Simulation summary

At the r²SCAN level, GaSe [F-43m] shows a heat of formation of -0.20 eV/atom. In experiments on GaSe (phase not stated), the formation enthalpy is -38 kcal/mol (298 K).
At the HSE level, IrPd$_3$ [Pm$\bar{3}$m] (remark: doubtful) shows an electronic density of states near the Fermi level (within about 0.2 eV) of 0.710 states/eV per atom and an average Fermi velocity of 5.588 10⁵ m/s.
According to evGW@r2SCAN, pyrite-type GeN2 [Pa-3] (-2% uniaxial strain along [111]) has a photon energy at which the absorption coefficient reaches 10 μm⁻¹ of 5.467 eV, a reflectance (589 nm) of 16.98 %, a real refractive index (589 nm) of 2.401, an optical extinction coefficient at a wavelength of 589 nm of 0.000, a real refractive index (193 nm) of 2.929 and an optical extinction coefficient at a wavelength of 193 nm of 0.385.
According to GGA-PBEsol, Ti$_2$Co$_3$Al [P4/mmm] has a lattice constant a of 2.906 angstrom, a unit-cell parameter c of 8.719 angstrom, a volumetric mass density of 6.756 g/cm3, a mean NN distance of 2.505 angstrom, a minimum distance from Al to its nearest neighbors of 2.510 angstrom and a maximum first-shell Al–neighbour separation r$_{max}$ of 2.510 angstrom.
At the HISS level, Sr$_2$IrRhZn$_4$ [Amm2] shows an electronic density of states near the Fermi level (within about 0.2 eV) of 0.416 states/eV per atom.
At the MACE-MPA-0 (machine-learned potential) level, AuCuS [Cmcm] shows a Hill-averaged shear modulus G$_H$ of 18.45 GPa, a Hill-averaged Young's modulus of 49.64 GPa, a maximum zone-centre phonon frequency ω$_{max}$ of the modelled cell of 347.1 cm^-1, a ν$_{VRH}$ of 0.345, an aggregate compressional wave velocity V$_P$ of 3.043 km s⁻¹ and a polycrystalline transverse sound velocity of 1.480 km s⁻¹.
At the DFT-LDA level, ZnGeO$_3$ (zinc metagermanate) [P2$_1$/m] shows a calculated min. direct gap of 1.690 eV.
At the GGA-PBEsol level, Cr$_2$TaWN$_4$ [P3m1] shows a lattice constant a of 3.125 angstrom, a unit-cell parameter c of 10.38 angstrom, a volumetric mass density of 9.928 g/cm3 and a mean NN distance of 1.907 angstrom.